Computed values

1. Ba$_2$LuPO$_6$ in Fm$\bar{3}$m, No. 225, +0.8% biaxial strain in the (001) plane: r2SCAN average volume per atom 12.7 Å³/atom
2. BeZn$_2$STe$_2$ in P6$_3$mc, No. 186: HSE06 average volume per atom 23.7 Å³/atom